Computed values

* Nb2N (P-31m), dissolved K, rich limits set by the pure elements or spontaneous vacancies, ignoring other compounds: optB86b-vdW on r2SCAN geometries (remark: the same calculation in r2SCAN missed its lab check) equilibrium activation energy Q for diffusion via Nb vacancies in the Nb-rich limit, measured from its lowest-energy site 6.00 eV, activation energy for Nb-vacancy-mediated diffusion at equilibrium under N-rich conditions, referenced to the most stable site 4.43 eV
* surface Co(CO)4 splitting into Co(CO)3 and CO, all adsorbed, on Co/Si-terminated CoSi(100) precovered with 3.4 CO per nm², cell cross-section 1.17 nm^2: harmonic transition-state theory on optB88-vdW//rev-vdW-DF2 (remark: the same calculation in rev-vdW-DF2 missed its lab check on clean surfaces' barriers; only an estimate, as no saddle converged; may be too fast, as any rise to the separated fragments isn't counted) log10 of the reactive sticking coefficient at 300 °C, neglecting site blocking by the layer 0.0